Simulation summary

orthorhombic ZrMoS4 (Pmmn, no. 59) was studied in rVV10 (remark: without LO-TO splitting), where its top zone-centre optical mode equals 369 1/cm.
monoclinic BaSrAg2S2Se (Cm, no. 8) was studied in r2SCAN+D3(BJ) (remark: doubtful: it includes the strain energy of another functional's geometry), where its ΔH_mix relative to Ba2Ag2S2Se (C2/m) and Sr2Ag2S2Se (C2/m) equals 5.934 meV per atom.
rhombohedral Au2Cu2SnSb (R3m, no. 160) was studied in LDA, where its near-Fermi-level density of states (DOS, window half-width ≈ 0.2 eV) equals 0.342 states/eV per atom.
rhombohedral V2GaN (R-3m, no. 166) was studied in r²SCAN, where its ΔEf equals -0.79 eV per atom.
Within r²SCAN, hexagonal Au3Ag3Sn2 (P-6m2, no. 187) (at the lattice parameters of Ni3Ag3Sn2) is found to have a near-Fermi-level density of states (DOS, window half-width ≈ 0.2 eV) of 0.218 states/eV per atom.
Within optB86b-vdW, hexagonal Ti2Si (P-62m, no. 189) is found to have a cell volume per atom of 15.6 Å^3/atom.
tetragonal LiCa2NSe (P4/mmm, no. 123) was studied in LAK, where its harmonic average of the effective mass of holes over crystal directions equals 0.501 m_0.
monoclinic Sr4Sn4As3P (Cm, no. 8) was studied in MACE-MPA-0 (machine-learned potential), where its Debye temperature from elastic constants equals 191.8 K.
orthorhombic TaVNi6 (Cmmm, no. 65) was studied in SevenNet-0 (machine-learned potential) (remark: without LO-TO splitting), where its top zone-centre optical mode equals 265 1/cm.
Within HSE06, orthorhombic ordered AlP0.75Sb0.25 (Amm2, no. 38) is found to have a calculated smallest direct gap of 1.130 eV.
Within SCAN0, rhombohedral GaAlPAs (R3m, no. 160) (-1% uniaxial strain parallel to [0001]) is found to have a calculated smallest direct gap of 3.030 eV, a strain energy Es of 1.016 meV per atom and a uniaxial normal stress (compression negative) of -1.618 GPa.
trigonal TiSn3C4 (P3m1, no. 156) was studied in LDA, where its cell volume per atom equals 14.9 Å^3/atom.